Computed values

We ran HSE06 hybrid DFT on S substituting for O complexed with a vacant Ga site in β-Ga₂O₃ (on the Ga site with 4 O neighbours at a mean 1.84 Å and the O site with 3 Ga neighbours at a mean 1.91 Å, net spin 0 μB at charge -1 and 1 μB at charge -2, in a metastable form at charge -1) (remark: the same atoms are lower as another defect; a lower electronic state was found; one charge is never the lowest (negative U); the host also self-traps holes; such energies were too low in their lab check) and found that its vertical photoluminescence energy for hole capture at charge -2 is 0.51 eV.

We ran DD-r2SCAN on Al on Hf's site next to a vacancy of O in monoclinic HfO2 (P21/c) (on the O site with 3 Hf neighbours at a mean 2.08 Å, net spin 0 μB at charge +1 and 1 μB at charge 0) (remark: the host also self-traps holes; such values missed their lab check) and found that its vertical photoluminescence energy for hole capture at charge 0 is 3.47 eV and its vertical photoionisation energy for hole release from charge state +1 is 5.87 eV.